Computed values

| Compound | Symmetry | Functional | Result |
|---|---|---|---|
| Fe2Pt2O7 | Fd-3m | r2SCAN+U | average QTAIM charge of Fe 1.93 e; average QTAIM charge of Pt 1.64 e; average QTAIM charge of O -1.02 e |
| Sc5Mg2RuIr2 | P4/mbm | DFT-r2SCAN | average QTAIM charge of Sc 1.41 e; average QTAIM charge of Mg 0.63 e; average QTAIM charge of Ru -2.70 e; average QTAIM charge of Ir -2.80 e |
| FeAuSb6 | C2/m | r2SCAN+rVV10 | average QTAIM charge of Fe -0.07 e; average QTAIM charge of Au -0.68 e; average QTAIM charge of Sb 0.13 e |
| Ca2ZrMoO6 | P-1 | r2SCAN+U | average QTAIM charge of Ca 1.61 e; average QTAIM charge of Zr 2.63 e; average QTAIM charge of Mo 2.36 e; average QTAIM charge of O -1.37 e |
| Nd4GeO8 | Pnma | DFT-r2SCAN | average QTAIM charge of Nd 2.19 e; average QTAIM charge of Ge 2.38 e; average QTAIM charge of O -1.39 e |
| Y2MgAg2 | P4/mbm | DFT-r2SCAN | average QTAIM charge of Y 1.59 e; average QTAIM charge of Mg 0.93 e; average QTAIM charge of Ag -2.05 e |
| MoCo3Al2 | P4/mmm | DFT-r2SCAN | average QTAIM charge of Mo 0.45 e; average QTAIM charge of Co -1.46 e; average QTAIM charge of Al 1.97 e |
| Rb2OsO2F4 | C2/m | DFT-r2SCAN | average QTAIM charge of Rb 0.92 e; average QTAIM charge of Os 2.68 e; average QTAIM charge of O -0.85 e; average QTAIM charge of F -0.70 e |
| Zr5Ni2Pt | I4/mcm | DFT-r2SCAN | average QTAIM charge of Zr 1.22 e; average QTAIM charge of Ni -1.65 e; average QTAIM charge of Pt -2.78 e |
| TiFe4Pt | F-43m | DFT-r2SCAN | average QTAIM charge of Ti 1.46 e; average QTAIM charge of Fe -0.06 e; average QTAIM charge of Pt -1.23 e |
| TlYFeCl6 | C2 | r2SCAN+U+rVV10 | average QTAIM charge of Tl 0.80 e; average QTAIM charge of Y 2.18 e; average QTAIM charge of Fe 1.38 e; average QTAIM charge of Cl -0.73 e |
| Cu2TiS3 | C2/m | DFT-r2SCAN | average QTAIM charge of Cu 0.50 e; average QTAIM charge of Ti 1.78 e; average QTAIM charge of S -0.92 e |
| Y2ZrRh2 | Immm | DFT-r2SCAN | average QTAIM charge of Y 1.57 e; average QTAIM charge of Zr 0.82 e; average QTAIM charge of Rh -1.98 e |
| AgMn(PO4)2 | C2/m | r2SCAN+U | average QTAIM charge of Ag 1.19 e; average QTAIM charge of Mn 2.13 e; average QTAIM charge of P 3.87 e; average QTAIM charge of O -1.38 e |
| Hg2GeS | R3m | r2SCAN+rVV10 | average QTAIM charge of Hg 0.00 e; average QTAIM charge of Ge 0.77 e; average QTAIM charge of S -0.78 e |
| Au(AsF6)F | Imma | DFT-r2SCAN | average QTAIM charge of Au 1.31 e; average QTAIM charge of As 3.25 e; average QTAIM charge of F -0.65 e |